First-principles data

At the r²SCAN+SOC level, neutral interstitial calcium in tetragonal Y₂La₉Ca (P4/mmm, No. 123) (cell size N_atoms = 24) shows a density of electronic states g(E) within roughly 0.4 eV on either side of the Fermi level of 1.199 states/eV per atom.

According to BEEF-vdW, tantalum on the zirconium site (15-fold site) in hexagonal Zr₅Ge₃ (P6₃/mcm, No. 193) (1 of 20 replaced) has a density of electronic states g(E) within roughly 0.4 eV on either side of the Fermi level of 0.592 states/eV per atom.

According to MS-B86bl, monoclinic IrLaO₄ (P2₁/c, No. 14) has a density of electronic states g(E) within roughly 0.4 eV on either side of the Fermi level of 0.634 states/eV per atom.

At the DFT (LDA) level, trigonal platinum dibismuthide (P3̄m1, No. 164) shows a density of electronic states g(E) within roughly 0.4 eV on either side of the Fermi level of 0.553 states/eV per atom.

At the hybrid DFT (HSE06) level, orthorhombic CuBa₂Si₃ (Fmmm, No. 69) shows a density of electronic states g(E) within roughly 0.4 eV on either side of the Fermi level of 0.206 states/eV per atom.

At the TM level, orthorhombic Y₈O₅N (C222, No. 21) shows a density of electronic states g(E) within roughly 0.4 eV on either side of the Fermi level of 0.569 states/eV per atom.

According to r²SCAN+SOC, a neutral calcium vacancy in cubic Ir₄Ca₃Ge₄ (I4̄3m, No. 217) (cell size N_atoms = 33) has a density of electronic states g(E) within roughly 0.4 eV on either side of the Fermi level of 0.427 states/eV per atom.

At the DFT-PBEsol level, rock-salt columbium carbide shows a density of electronic states g(E) within roughly 0.4 eV on either side of the Fermi level of 0.361 states/eV per atom.